Within vdW-DF2, Mo3 Ta5 [P4/mmm, No. 123] is found to have an electronic density of states near the Fermi level (within about 0.2 eV) of 0.993 states/eV per atom.

Within PET-OMat-S (machine-learned potential), Hf1 O8 Si2 Zr1 [I$\bar{4}$, No. 82] (biaxial ε$_{∥}$ = -1.2%, (001) plane) is found to have a cell volume per atom of 10 Å³ per atom.

Within PET-OMAD-S (machine-learned potential), Sc1 W4 Zr1 [F$\bar{4}$3m, No. 216] (biaxial ε$_{∥}$ = -0.75%, (111) plane) is found to have a lowest zone-centre optic mode frequency (negative when imaginary) of 138.7 cm⁻¹.

Ba1 Sr3 Te4 [P4/mmm, No. 123] was studied in MACE-MPA-0 (machine-learned potential), where its lowest zone-centre optic mode frequency (negative when imaginary) equals 33.98 cm⁻¹.

W [Im-3m] (+1.5% uniaxial strain along [110]) was studied in HSE, where its electronic density of states near the Fermi level (within about 0.2 eV) equals 0.301 states/eV per atom and its ⟨v$_{F}$⟩ equals 9.930 10⁵ m/s.

MgAuF4 [P21/c] was studied in LDA, where its cell volume per atom equals 12 Å³ per atom.

Within LDA, Al1 O1 Sr3 [Pm$\bar{3}$m, No. 221] is found to have a lowest zone-centre optic mode frequency (negative when imaginary) of 81.95 cm⁻¹.

Within TM, Al2 W1 [Cmcm, No. 63] is found to have a calculated band-gap energy of 0.0 eV.